{"compound": "CuCoScF7", "space_group": "P1", "method": "r2SCAN+U", "theoretical min. direct gap [eV]": 1.32}
{"compound": "Ge4Li8Mn3O15", "space_group": "Cm, monoclinic", "method": "HSE06", "theoretical min. direct gap [eV]": 2.77, "ρ_calc [g/cc]": 3.69, "energy above the convex hull of competing phases [meV atom⁻¹]": 43}
{"compound": "AgCuF12Rb4Ti", "space_group": "I41md, tetragonal", "method": "r2SCAN+U", "theoretical min. direct gap [eV]": 0.93}
{"compound": "O4SiTa", "space_group": "P321, trigonal", "method": "r2SCAN", "theoretical min. direct gap [eV]": 1.31}
{"compound": "CrThS3", "space_group": "Pnma", "method": "HSE06", "theoretical min. direct gap [eV]": 2.10}
{"compound": "S5SbSc2", "space_group": "C2/m, monoclinic", "method": "r2SCAN+rVV10", "theoretical min. direct gap [eV]": 1.78}
{"compound": "Fe2K2O6Ti", "space_group": "C2221, orthorhombic", "method": "HSE06", "theoretical min. direct gap [eV]": 4.55}
{"compound": "Cd5F2H7MnO11", "space_group": "P3m1, trigonal", "method": "HSE06", "theoretical min. direct gap [eV]": 2.95, "theoretical Eg (with SOC) [eV]": 2.85}
{"compound": "1T-SnSe2", "space_group": "P-3m1", "experiment": "smallest direct gap = 1.62 eV (CdI2 type (C6), direct transition, optical absorption)", "method": "HSE06", "theoretical min. direct gap [eV]": 1.85}
{"compound": "CuFeVO5", "space_group": "Pnnm", "method": "HSE06", "theoretical min. direct gap [eV]": 3.36}
{"compound": "AcBN2", "space_group": "P-1, triclinic", "method": "HSE06", "theoretical min. direct gap [eV]": 3.29}
{"compound": "Ge2O6Tc", "space_group": "P1, triclinic", "method": "HSE06", "theoretical min. direct gap [eV]": 2.72}
{"compound": "MgNiO2", "space_group": "Fd-3m, cubic", "method": "r2SCAN+U", "theoretical min. direct gap [eV]": 4.07}
{"compound": "Al2Ba3Ir2O12", "space_group": "Pn-3m, cubic", "method": "HSE06", "theoretical min. direct gap [eV]": 1.24}
{"compound": "Mo2O2BrCl5", "space_group": "P21", "method": "r2SCAN+U+rVV10", "theoretical min. direct gap [eV]": 1.50}
{"compound": "Ba2Tc2O3(PO4)2", "space_group": "R-3m", "method": "HSE06", "theoretical min. direct gap [eV]": 3.07, "ρ_calc [g/cc]": 4.58, "energy above the convex hull of competing phases [meV atom⁻¹]": 140}
{"compound": "Na2SnTeO6", "space_group": "P21/c", "method": "HSE06", "theoretical min. direct gap [eV]": 3.00}
{"compound": "Ba2SrTi2S6", "space_group": "I4/mmm", "method": "HSE06", "theoretical min. direct gap [eV]": 1.41, "ρ_calc [g/cc]": 3.83, "energy above the convex hull of competing phases [meV atom⁻¹]": 37}
{"compound": "AlCaHfLaO6", "space_group": "P21, monoclinic", "method": "HSE06", "theoretical min. direct gap [eV]": 6.69}
{"compound": "CrMoO4", "space_group": "I41md, tetragonal", "method": "r2SCAN+U", "theoretical min. direct gap [eV]": 1.29}
{"compound": "ScSe2", "space_group": "C2/m", "method": "HSE06", "theoretical min. direct gap [eV]": 1.69}
{"compound": "GeS2", "space_group": "I-42d, tetragonal", "method": "HSE06", "theoretical min. direct gap [eV]": 3.85}
{"compound": "Mg3Al3N5", "space_group": "P1", "experiment": "Mg3Al3N5 (hexagonal): density = 3.05 g/cm³", "method": "HSE06", "theoretical min. direct gap [eV]": 3.67, "ρ_calc [g/cc]": 3.02, "energy above the convex hull of competing phases [meV atom⁻¹]": 42}
{"compound": "Ba3Sm4O9", "space_group": "R3", "method": "r2SCANh", "remark": "4f levels left out", "theoretical min. direct gap [eV]": 4.80}